formula; symmetry; case; functional; remark; result; observed
RhNiCuGa; F-43m, no. 216; -; DFT-HSE06; -; "DOS within ~0.2 eV of EF 0.191 states/eV per atom; average electron speed at the Fermi level 8.389 10⁵ m/s"; -
YLuCl3F3; Fmm2; -; HSE06@PBE; -; calculated band gap Eg 6.05 eV; -
AgCu₈In₃; P3m1, no. 156; neutral In vacancy defect (next to 12 Cu and 4 In), 36-atom cell; DFT-PBEsol; -; DOS within ~0.4 eV of EF 0.352 states/eV per atom; -
silver tetrathioarsenate (Ag₃AsS₄); I-42m, no. 121; -; DFT-PBEsol; -; bulk modulus B0 65 GPa; -
calcium hafnium oxide (CaHfO₃); Cmcm, no. 63; La dopant on a Ca site (4-fold site), 1 in 8; MS-PBEl; doubtful: it includes the strain energy of another functional's geometry; substitutional energy 0.95 eV; -
15R-carborundum; -; -; DFT-HSE06; -; "calculated maximum gap around the Fermi energy 2.861 eV; calculated E_LUMO − E_HOMO 2.861 eV"; band gap = 3.0 eV (15R, indirect)
Ti2V3C4; C2/m; -; DFT-PBEsol; -; bulk modulus B0 241 GPa; -
Mg₃PdAl₃Ge₂; P-62m, no. 189; -; WC; -; average volume per atom 17.6 Å³ per atom; -